Task: estimate the DFT-LDA result for a sheet of molybdenum(IV) selenide (MoSe₂).
Answer: E_vac − E_CBM 3.9 eV

Q: What does DFT-LDA give for WGeSi in I4mm?
A: The average DOS within approximately ±0.4 eV of the Fermi level is 0.219 states/eV per atom.

Task: estimate the DFT-LDA result for Co1 Ge2 Ni1 Si2 in R3̄m, rhombohedral (2 + 2 superlattice).
Answer: average DOS within approximately ±0.4 eV of the Fermi level 0.254 states/eV per atom

Task: estimate the rSCAN result for Al3 Au1 in I4/mmm, tetragonal (remark: doubtful: it includes the strain energy of another functional's geometry).
Answer: enthalpy of formation -0.1 eV/atom

Task: estimate the HSE06@PBE result for Al2Ga2P2AsSb in P-4 (2 + 2 superlattice).
Answer: calculated VBM–CBM gap 1.6 eV

Q: What does PET-OMat-S (machine-learned potential) give for Ni2SeS in P-3m1 (4 + 4 superlattice)?
A: The enthalpy of formation is -0.2 eV/atom.

Q: What does HSE06@PBE give for a sheet of Be1 C1 S1 Si1 (two layers, parallel, S over Be)?
A: The calculated VBM–CBM gap is 1.0 eV.

Q: What does DFT-LDA give for W2Re in Fmmm?
A: The average DOS within approximately ±0.4 eV of the Fermi level is 0.785 states/eV per atom.

Task: estimate the HSE result for a sheet of magnesium diiodide (MgI₂) (two layers, parallel, I over Mg).
Answer: calculated VBM–CBM gap 4.4 eV

Q: What does GGA-PBEsol give for Al2 As2 In1 P1 in P3m1, trigonal?
A: The mean atomic volume is 24 Å³/atom.

Task: estimate the BLYP result for ordered Hf₀.₅Zr₀.₅VRe in Imm2, orthorhombic (1 + 1 superlattice).
Answer: calculated VBM–CBM gap 0.0 eV

Task: estimate the HSE result for HgMgSeTe in Pmm2.
Answer: calculated VBM–CBM gap 1.1 eV

Task: estimate the PBE+D3(BJ) result for a sheet of stannic selenide (SnSe₂) (two layers, parallel, Se over Se).
Answer: E_vac − E_CBM 5.2 eV

Task: estimate the DFT-LDA result for a sheet of ordered In₀.₅Ga₀.₅Te.
Answer: enthalpy of formation -0.2 eV/atom

Q: What does PBE+D3(BJ) give for a sheet of Cd1 Sc2 Se4 (two layers, parallel, Se over Se)?
A: The VBM depth below vacuum is 5.4 eV.

Task: estimate the PET-OMAD-S+D3(BJ) (machine-learned potential) result for Cd3SSe2 in Imm2.
Answer: mean atomic volume 26 Å³/atom

Task: estimate the GGA-PBEsol result for Al1 Ga2 P3 in P3m1, trigonal.
Answer: electron effective mass 0.36 mₑ

Q: What does revTPSS give for Ti2Pt2GeSi in P-4m2?
A: The enthalpy of formation is -0.9 eV/atom.

Task: estimate the rev-vdW-DF2 result for A15 Nb₃Pt in Pm3̄n, cubic (remark: doubtful: it includes the strain energy of another functional's geometry).
Answer: enthalpy of formation -0.4 eV/atom

Q: What does PBE0 give for Gd1 La1 O3 in P3m1, trigonal?
A: The magnetic moment per atom is 1.4 μ_B/atom.

Q: What does PET-OMat-S (machine-learned potential) give for Ag1 Cu1 Ni1 Sn1 in Pm, monoclinic?
A: The enthalpy of formation is 0.0 eV/atom.

Task: estimate the HSE result for TiGeO4 in Pmma (2 + 2 superlattice).
Answer: calculated VBM–CBM gap 3.8 eV

Task: estimate the PET-OMat-S (machine-learned potential) result for HfTiCN in P3m1.
Answer: G_Hill 128.4 GPa, Young's modulus (Voigt–Reuss–Hill average) 326.8 GPa, elastic modulus C11 453.7 GPa, elastic modulus C12 149.1 GPa, elastic modulus C13 119.4 GPa and elastic modulus C33 475.2 GPa

Task: estimate the rev-vdW-DF2 result for a sheet of ZrTe2.
Answer: work function Φ 5.1 eV